DFT results

formula	symmetry	case	theory	remark	result
α-cristobalite SiO2(101) with 4.9 single silanols per nm²	-	band of the rock of SiH2 bonded to I and O (mixed with the twist of SiH2 bonded to I and O; skeletal bend at SiH2 bonded to I and O; one mode per cell) at the reacting site before the step O-SiH2I* + H2O → O-SiH2(OH)* + HI (earlier: SiH2I2 binds at O-H and loses I as HI), 1.6 nm² cell	r2SCAN+rVV10	such values missed their lab check in r2SCAN+rVV10	wave number (harmonic) 592 cm⁻¹; harmonic vibrational frequency upon H-to-D isotopic substitution 440 cm⁻¹
diamond cubic Si	Fd-3m	C on Si's site next to Sb on Si's site, charge 0, C3v symmetry, local vibrational mode: the only one, 2-fold degenerate	RPBE at r2SCAN's lattice	-	vibrational wavenumber in the harmonic approximation using a cell with 64 sites and a single k point 658 cm⁻¹